When one impact of a neutral 8 eV He atom on bare W(100) (incident along the normal, on a line that passes 1.36 Å from W at the top and 1.23 Å from W 1.5 Å below the top, slab at 0 K) is calculated with r²SCAN molecular dynamics (remark: not checked against measurements; one trajectory, not a mean), the kinetic energy of the reflected He is 6.85 eV, the share of its energy that the reflected He keeps is 85.6 %, the exit angle of the reflected He (from the normal) is 27 degrees and the scattering angle of the reflected He (from its incident direction) is 153 degrees.